First-principles data

At the HSE06 hybrid DFT level, TaVNb2W2C6 in #38 shows a theoretical bandgap of 0.0 eV.

According to TASK, Na2CaSnCl6 in #146 has a theoretical bandgap of 5.2 eV.